DFT results

formula, space group, case, functional, result
MgWO4, C2/c, -, PET-OMat-S+D3(BJ) (machine-learned potential), GH 42.34 GPa; VRH Young's modulus 101.6 GPa; Poisson's ratio (Voigt–Reuss–Hill average) 0.200
NbTi2SiC4, P3m1, -, optB88-vdW, density of electronic states g(E) within roughly 0.2 eV on either side of the Fermi level 0.445 states/eV per atom
BaSrRu2O6, I-42m, "(100) surface, 8.3 Å film", HSE06, net spin moment 0.40 μB/atom
monoclinic AsCdSbSn, "Cc, No. 9", "(0 1 0) facet, 13.4 Å thin film", HLE16, CBM depth below vacuum 5.23 eV